Computed values

compound & space group & functional & mean intraband plasma frequency [eV] \\
\hline
Re2AlSi3 & P4mm & r²SCAN, from the Fermi surface & 4.51 \\
FeCo$_{6}$ & No. 12 & r²SCAN, from the Fermi surface & 7.46 \\
D022-TiGa$_{3}$ & - & r²SCAN, from the Fermi surface & 4.83 \\
CaIrIn$_{4}$ & No. 51 & r²SCAN, from the Fermi surface & 3.54 \\
TiCo$_{4}$Al$_{3}$ & No. 166 & r²SCAN, from the Fermi surface & 3.45 \\
Na2Ba2In & P4/mbm & r²SCAN, from the Fermi surface & 1.99 \\
Ca$_{5}$B$_{3}$N$_{6}$ & No. 229 & r²SCAN+rVV10, from the Fermi surface & 1.95 \\
CrPd4 & I4/m & r²SCAN, from the Fermi surface & 4.01 \\
AsTe & Fm-3m & r²SCAN+rVV10, from the Fermi surface & 11.47 \\
YPt$_{2}$In & No. 194 & r²SCAN, from the Fermi surface & 4.81 \\
orthorhombic NiGe & - & r²SCAN, from the Fermi surface & 5.17 \\
Ti$_{5}$Nb$_{3}$ & No. 123 & r²SCAN, from the Fermi surface & 3.20 \\
WC-type ZrTe & - & r²SCAN+rVV10, from the Fermi surface & 1.02 \\
Ti$_{5}$Ga$_{2}$C$_{3}$ & No. 166 & r²SCAN, from the Fermi surface & 3.51 \\
BaAg$_{8}$Al$_{4}$ & No. 139 & r²SCAN, from the Fermi surface & 4.81 \\
Ta$_{4}$AlC$_{3}$ MAX phase & - & r²SCAN, from the Fermi surface & 3.56 \\
In2SbTe & P4/mmm & r²SCAN, from the Fermi surface & 5.92 \\
CaNiGa$_{4}$ & No. 63 & r²SCAN, from the Fermi surface & 5.43 \\
Ba$_{2}$TaNb$_{4}$O$_{9}$ & No. 123 & r²SCAN, from the Fermi surface & 3.06 \\
ZrRhCu$_{2}$ & No. 139 & r²SCAN+rVV10, from the Fermi surface & 4.74 \\
ScHf & No. 187 & r²SCAN, from the Fermi surface & 3.46 \\
ZnHf$_{4}$N$_{3}$ & No. 194 & r²SCAN, from the Fermi surface & 3.30 \\
Hf$_{3}$AlN & No. 63 & r²SCAN+rVV10, from the Fermi surface & 3.96 \\
Mn5Si3-type Y$_{5}$Si$_{3}$ & - & r²SCAN, from the Fermi surface & 1.65 \\